## BaCu$_2$As$_2$ (space group No. 139)
r2SCAN+rVV10, from the optical spectrum results
Drude plasma energy ħω_p: 4.32 eV

## ZrNb$_3$Al$_2$C$_2$ (space group No. 156), wavelength: 450, thickness: 10
PBEsol, from the optical spectrum results
Drude plasma energy ħω_p: 3.54 eV